{"formula": "gas-phase reaction Sc(OEt)3 → Sc(OEt)2 + OEt", "xc": "ωB97M-V//PBE0-D3(BJ)", "remark": "not checked against measurements", "bond dissociation enthalpy at 298 K [kJ/mol]": 467.4, "Gibbs energy of reaction at 298 K and 1 bar [kJ/mol]": 420, "Gibbs energy of reaction at 500 K and 1 bar [kJ/mol]": 384, "Gibbs energy of reaction at 700 K and 1 bar [kJ/mol]": 348}
{"formula": "the gas-phase reaction Ti(OSiMe3)4 → Ti(OSiMe3)3 + OSiMe3", "xc": "ωB97M(2)//PBE0-D3(BJ)", "remark": "not checked against measurements", "bond dissociation enthalpy at 298 K [kJ/mol]": 493.2}
{"formula": "the gas-phase reaction Sn(NMe2)4 → Sn(NMe2)3 + NMe2", "xc": "r2SCAN-D4//PBE0-D3(BJ)", "remark": "not checked against measurements", "bond dissociation enthalpy at 298 K [kJ/mol]": 179.6}
{"formula": "gas-phase reaction POCl3 → POCl2 + Cl", "xc": "ωB97M-V//PBE0-D3(BJ)", "bond dissociation enthalpy at 298 K [kJ/mol]": 363.1, "Gibbs energy of reaction at 298 K and 1 bar [kJ/mol]": 317, "Gibbs energy of reaction at 500 K and 1 bar [kJ/mol]": 286, "Gibbs energy of reaction at 700 K and 1 bar [kJ/mol]": 255}
{"formula": "gas-phase reaction Cu(nacnac)(NMe3) → Cu(nacnac) + NMe3", "case": "nacnac: N,N'-dimethyl-2,4-pentanediiminato", "xc": "PBE0-D3(BJ)", "remark": "this method missed its lab check", "bond dissociation enthalpy at 298 K [kJ/mol]": 75.1, "reaction entropy at 298 K and 1 bar [J/(mol K)]": 158}
{"formula": "gas-phase reaction BMe2(iPr) → BMe2 + iPr", "xc": "ωB97M-V//PBE0-D3(BJ)", "remark": "not checked against measurements", "bond dissociation enthalpy at 298 K [kJ/mol]": 405.8, "Gibbs energy of reaction at 298 K and 1 bar [kJ/mol]": 349, "Gibbs energy of reaction at 500 K and 1 bar [kJ/mol]": 309, "Gibbs energy of reaction at 700 K and 1 bar [kJ/mol]": 270}
{"formula": "the gas-phase reaction SbH2(vinyl) → SbH2 + vinyl", "xc": "PBE0-D3(BJ)", "remark": "not checked against measurements", "bond dissociation enthalpy at 298 K [kJ/mol]": 264.4, "reaction entropy at 298 K and 1 bar [J/(mol K)]": 163}
{"formula": "gas-phase reaction InMeCl2 → InMeCl + Cl", "xc": "ωB97M(2)//PBE0-D3(BJ)", "remark": "not checked against measurements", "bond dissociation enthalpy at 298 K [kJ/mol]": 386.2}
{"formula": "gas-phase reaction Zr(nPr)4 → Zr(nPr)3 + nPr", "xc": "CCSD(T)//PBE0-D3(BJ)", "remark": "not checked against measurements", "bond dissociation enthalpy at 298 K [kJ/mol]": 299.5}
{"formula": "the gas-phase reaction LaCl3(NCMe) → LaCl3 + MeCN", "case": "NCMe: acetonitrile", "xc": "CCSD(T)//PBE0-D3(BJ)", "remark": "not checked against measurements", "bond dissociation enthalpy at 298 K [kJ/mol]": 108.2}
{"formula": "gas-phase reaction Ta(NMe2)4 → Ta(NMe2)3 + NMe2", "xc": "r2SCAN-D4//PBE0-D3(BJ)", "remark": "not checked against measurements", "bond dissociation enthalpy at 298 K [kJ/mol]": 330.5}
{"formula": "the gas-phase reaction MoF5(OMe) → MoF5 + OMe", "xc": "r2SCAN-D4//PBE0-D3(BJ)", "remark": "not checked against measurements", "bond dissociation enthalpy at 298 K [kJ/mol]": 288.1}